* GeSc₂Se₂Te₂ (#166), under 1 GPa: PBE+D3(BJ) electronic density of states near the Fermi level (within about 0.2 eV) 0.831 states/eV per atom
* ZrSn₃S₈ (#6), cell parameters taken from TiSn₃S₈: rev-vdW-DF2 (remark: doubtful: the gap is so narrow that the bands may be crossed or inverted) calculated minimum vertical band gap 0.676 eV